1. hexagonal La₂O₃, complex formed by a N-on-O substitution and a N-on-O substitution (NO–NO), charge +2, spin 1, on the O site with 6 La at a mean 2.73 Å and the O site with 4 La at a mean 2.39 Å, about Cs symmetry, nucleus: La with 5 O at 2.28 to 2.66 Å and 2 N at 2.47 to 3.04 Å, 3.04 Å from the atom with the most spin, mean of 2 alike: HSE (remark: the isotropic part lacks core polarization) isotropic hyperfine constant a_iso of ¹³⁹La 34.4 MHz, anisotropic HF constant b of ¹³⁹La (defined by A∥ = a + 2b) 7.86 MHz